First-principles data

Si(CH3)(OC(CH3)(CHC(CH3)(O)))/Ir(111) was studied in rev-vdW-DF2, where its shortest bond from adsorbate Si to surface Ir equals 2.35 Å, its shortest bond from adsorbate C to surface Ir equals 2.12 Å, its shortest bond from adsorbate O to surface Ir equals 2.11 Å, its C-Si bond length within the adsorbate equals 1.87 Å, its Si-O bond length within the adsorbate equals 1.69 Å and its longest O-C bond length within the adsorbate equals 1.43 Å.